Simulation summary

* WO3 (space group Pbcn), at 3 GPa: SevenNet-0 (machine-learned potential) frequency of the lowest Γ-point optical mode (negative values denote imaginary frequencies) -57.22 cm⁻¹
* VMo3N4 (space group P-6m2): PET-OMat-S (machine-learned potential) frequency of the lowest Γ-point optical mode (negative values denote imaginary frequencies) 116.7 cm⁻¹
* Sc3PTe2 (space group I4/mmm), constrained to the In3PTe2 lattice: DFT-PBEsol frequency of the lowest Γ-point optical mode (negative values denote imaginary frequencies) 48.69 cm⁻¹
* La2Zr2O7 (space group C2/m): DFT-PBEsol frequency of the lowest Γ-point optical mode (negative values denote imaginary frequencies) 82.93 cm⁻¹, Tr(κL)/3 at room temperature 5.080 W/m·K, direction-averaged lattice contribution to the thermal conductivity at room temperature with every element isotopically pure 5.087 W/m·K; vs experimental value: La2Zr2O7 (pyrochlore, Fd-3m): thermal conductivity = 1.56 W/(m K)
* Ge6SiC (space group R3m): DFT-PBEsol frequency of the lowest Γ-point optical mode (negative values denote imaginary frequencies) 53.36 cm⁻¹
* Zr5Zn (space group P4/mmm): DFT-HSE06 frequency of the lowest Γ-point optical mode (negative values denote imaginary frequencies) 76.51 cm⁻¹
* AlIn3NP3 (space group Cm), +3.6% shear strain between [100] and [010]: DFT-PBEsol frequency of the lowest Γ-point optical mode (negative values denote imaginary frequencies) 51.98 cm⁻¹
* FeAlGe (space group P4/nmm), +4.5% [110]/[001] shear strain: DFT-PBEsol frequency of the lowest Γ-point optical mode (negative values denote imaginary frequencies) 151.7 cm⁻¹
* W2GaC (space group R3m), biaxially strained by +2.4% in the (0001) plane, cell otherwise fixed: DFT-r2SCAN frequency of the lowest Γ-point optical mode (negative values denote imaginary frequencies) 97.30 cm⁻¹
* CoTe (space group P6_3/mmc), constrained to the CrTe lattice: DFT-HSE06 (remark: doubtful) frequency of the lowest Γ-point optical mode (negative values denote imaginary frequencies) 45.28 cm⁻¹
* NdFeSi3 (space group I4mm): SevenNet-0 (machine-learned potential) frequency of the lowest Γ-point optical mode (negative values denote imaginary frequencies) 100.1 cm⁻¹
* Hg4S3Te (space group R3m): Stillinger-Weber (force field) frequency of the lowest Γ-point optical mode (negative values denote imaginary frequencies) 31.51 cm⁻¹
* HfTaN (space group Pmn2_1): MACE-MPA-0 (machine-learned potential) frequency of the lowest Γ-point optical mode (negative values denote imaginary frequencies) 51.70 cm⁻¹
* Ba4Te3S (space group Pm-3m): r2SCAN+D3(BJ) frequency of the lowest Γ-point optical mode (negative values denote imaginary frequencies) 22.45 cm⁻¹, mean clamped-ion dielectric constant 5.153, long-wavelength index of refraction (isotropic average) 2.270, optical anisotropy Δn (ne − no) 0.000
* Ba3SnS4 (space group Pmm2): PET-OMAD-S (machine-learned potential) frequency of the lowest Γ-point optical mode (negative values denote imaginary frequencies) 35.87 cm⁻¹
* Ga5AlAs2Sb4 (space group P3m1): DFT-r2SCAN frequency of the lowest Γ-point optical mode (negative values denote imaginary frequencies) 32.66 cm⁻¹
* In2BNP2 (space group Cm), -1.5% uniaxial strain parallel to [001]: DFT-r2SCAN frequency of the lowest Γ-point optical mode (negative values denote imaginary frequencies) 78.99 cm⁻¹
* GdNbO4 (space group I4_1/amd): PBE0 frequency of the lowest Γ-point optical mode (negative values denote imaginary frequencies) 93.53 cm⁻¹
* LaNbSe4 (space group P2/c): DFT-PBEsol frequency of the lowest Γ-point optical mode (negative values denote imaginary frequencies) 34.58 cm⁻¹
* PbCaS2 (space group R-3m): PBEsol+D3 frequency of the lowest Γ-point optical mode (negative values denote imaginary frequencies) 88.23 cm⁻¹
* CoIrGe2 (space group Pmn21), -1% uniaxial strain along [010]: DFT-r2SCAN frequency of the lowest Γ-point optical mode (negative values denote imaginary frequencies) 76.14 cm⁻¹
* ScMnCo4 (space group F-43m): SevenNet-0 (machine-learned potential) frequency of the lowest Γ-point optical mode (negative values denote imaginary frequencies) 107.2 cm⁻¹
* W3Te5Se (space group Cm), constrained to the W3Te5S lattice: rVV10 frequency of the lowest Γ-point optical mode (negative values denote imaginary frequencies) 27.68 cm⁻¹
* Ba2CdB2O6 (space group C2/m): DFT-r2SCAN frequency of the lowest Γ-point optical mode (negative values denote imaginary frequencies) 84.37 cm⁻¹, mean clamped-ion dielectric constant 3.364, long-wavelength index of refraction (isotropic average) 1.834
* ScGa5N6 (space group P-4m2): PET-OMat-S (machine-learned potential) frequency of the lowest Γ-point optical mode (negative values denote imaginary frequencies) 86.50 cm⁻¹, Tr(κL)/3 at room temperature 72.62 W/m·K, phonon thermal conductivity κph in the plane normal to c at room temperature 85.90 W/m·K, κL along the c axis at room temperature 46.06 W/m·K, direction-averaged lattice contribution to the thermal conductivity at room temperature with every element isotopically pure 80.08 W/m·K
* Cu2SnTe3 (space group Imm2): PET-OMAD-S (machine-learned potential) frequency of the lowest Γ-point optical mode (negative values denote imaginary frequencies) 39.74 cm⁻¹
* NbCuNi6 (space group Cmmm), pressure: 4 GPa: DFT-PBEsol frequency of the lowest Γ-point optical mode (negative values denote imaginary frequencies) 97.42 cm⁻¹
* CaGe2Te3 (space group Immm): DFT-PBEsol frequency of the lowest Γ-point optical mode (negative values denote imaginary frequencies) -71.23 cm⁻¹
* Ga4NAs2P (space group I-42m): DFT-r2SCAN frequency of the lowest Γ-point optical mode (negative values denote imaginary frequencies) 102.5 cm⁻¹, Tr(κL)/3 at room temperature 31.50 W/m·K, phonon thermal conductivity κph in the plane normal to c at room temperature 32.45 W/m·K, κL along the c axis at room temperature 29.60 W/m·K, direction-averaged lattice contribution to the thermal conductivity at room temperature with every element isotopically pure 32.22 W/m·K
* ZrGe (space group Cmcm), biaxially strained by +3% in the (001) plane, cell otherwise fixed: DFT-r2SCAN frequency of the lowest Γ-point optical mode (negative values denote imaginary frequencies) 88.99 cm⁻¹
* CaCu2SiS4 (space group I-42m): r2SCAN+D3(BJ) frequency of the lowest Γ-point optical mode (negative values denote imaginary frequencies) 64.82 cm⁻¹, mean clamped-ion dielectric constant 6.248, long-wavelength index of refraction (isotropic average) 2.500, optical anisotropy Δn (ne − no) -0.123
* K2NaLiSSe (space group Pmm2), under biaxial strain of +1% in the (100) plane: DFT-PBEsol frequency of the lowest Γ-point optical mode (negative values denote imaginary frequencies) 73.02 cm⁻¹, mean clamped-ion dielectric constant 3.829, long-wavelength index of refraction (isotropic average) 1.957